At the r2SCAN+U level, AgBiCu2F8 in I422 shows a nearest neighbours (Cu–F) of 1.90 Å, a nearest neighbours (Bi–F) of 2.36 Å and a nearest neighbours (Ag–F) of 2.51 Å. According to DFT-r2SCAN, MgBa$_{4}$SbO$_{8}$ in Cmmm has a nearest neighbours (Sb–O) of 1.99 Å, a nearest neighbours (Mg–O) of 2.09 Å and a nearest neighbours (Ba–O) of 2.68 Å. According to r2SCAN+rVV10, C$_{14}$H$_{12}$CoN$_{2}$O$_{10}$ in P$\bar{1}$ has a nearest neighbours (H–O) of 0.98 Å, a nearest neighbours (H–C) of 1.08 Å, a nearest neighbours (C–O) of 1.24 Å, a nearest neighbours (N–C) of 1.33 Å, a nearest neighbours (C–C) of 1.38 Å and a nearest neighbours (Co–O) of 2.07 Å. At the DFT-r2SCAN level, MgGeN2 in Cm shows a nearest neighbours (Ge–N) of 1.78 Å and a nearest neighbours (Mg–N) of 2.00 Å. According to DFT-r2SCAN, Pu$_{2}$ZnCuO$_{8}$ in Cmmm has a nearest neighbours (Cu–O) of 1.88 Å, a nearest neighbours (Pu–O) of 1.88 Å and a nearest neighbours (Zn–O) of 1.90 Å. At the DFT-r2SCAN level, Sr4RhZn3 in Pmm2 shows a nearest neighbours (Rh–Zn) of 2.52 Å, a nearest neighbours (Zn–Zn) of 2.57 Å, a nearest neighbours (Sr–Rh) of 3.09 Å and a nearest neighbours (Sr–Zn) of 3.18 Å. At the DFT-r2SCAN level, TmCo₆Ge₆ in No. 191 shows a nearest neighbours (Ge–Ge) of 2.41 Å, a nearest neighbours (Co–Ge) of 2.42 Å and a nearest neighbours (Tm–Ge) of 2.67 Å. According to DFT-r2SCAN, Pd$_{2}$La in P6/mmm has a nearest neighbours (Pd–Pd) of 2.61 Å and a nearest neighbours (La–Pd) of 3.24 Å. According to DFT-r2SCAN, CuLaAsP in I4/mmm has a nearest neighbours (Cu–P) of 2.40 Å, a nearest neighbours (As–As) of 2.78 Å and a nearest neighbours (La–P) of 3.05 Å. According to DFT-r2SCAN, CaV2As2 in I4/mmm has a nearest neighbours (V–As) of 2.50 Å and a nearest neighbours (Ca–As) of 3.17 Å. According to r2SCAN+rVV10, BiAuS2 in P1 has a nearest neighbours (Au–S) of 2.28 Å and a nearest neighbours (Bi–S) of 2.64 Å. According to DFT-r2SCAN, Ca2Rh4Sb3As in P-4m2 has a nearest neighbours (Rh–As) of 2.55 Å, a nearest neighbours (Rh–Sb) of 2.55 Å and a nearest neighbours (Ca–Rh) of 3.37 Å.